| Compound | Space group | Theory | Result |
|---|---|---|---|
| silver lanthanum tungstate | I-4 | r2SCAN+rVV10 | hole effective mass m<sub>h</sub>* harmonically averaged over directions 5.985 m_0 |
| Bi<sub>2</sub>Sb<sub>2</sub>S<sub>2</sub>TeSe<sub>3</sub> | Cm | rVV10 | hole effective mass m<sub>h</sub>* harmonically averaged over directions 0.338 m_0; arithmetic mean of the Voigt and Reuss shear moduli 19.95 GPa; Young's modulus (Voigt–Reuss–Hill average) 50.02 GPa; maximum zone-centre phonon frequency ω<sub>max</sub> of the modelled cell 218.1 cm^-1; mixing enthalpy with respect to Cm BiSbSTe<sub>2</sub> and Cm BiSbSSe<sub>2</sub> -6.136 meV atom⁻¹; ν<sub>VRH</sub> 0.254 |